Computed values

CdRhNiPb in F-43m by HISS -> calculated E_gap 0.00 eV
C15 CaAl2 in Fd-3m by r2SCAN+SOC -> calculated E_gap 0.00 eV
AuPS2 in Pm by HSE06+D3(BJ) -> calculated E_gap 1.48 eV
H2 Hf1 Te1 in R3m, #160 by HISS+SOC -> calculated E_gap 0.92 eV